DFT results

PtNiSi2(010) surface [No. 26], 11.6-Å-thick slab; PET-MAD-S 1.6 (machine-learned potential); specific surface energy: 2.28 J m-2
aurous bromide [No. 138], free-standing 2D crystal, layer count 1; r2SCAN+D3(BJ); calculated Eg^dir: 2.340 eV
H2CdO2 [No. 164], free-standing 2D crystal, layer count 1; PBE+D3(BJ); cleavage energy: 0.53 J m-2
InS [Pnnm], Sn substituting for In, 1 in 16; r2SCAN; lattice parameter along the a axis: 4.587 Å; unit-cell edge length b: 10.82 Å; unit cell dimension c: 3.966 Å; average nearest-neighbor distance at the 4-coordinate dopant site: 2.679 Å; ΔV_atom/V_atom: -0.958 %